Calculated properties

2H-BaNiO3 (P63/mmc), -1.5% biaxial strain in the (10-10) plane by r2SCAN+rVV10 -> theoretical smallest valence-to-conduction band gap at the same k-point 1.629 eV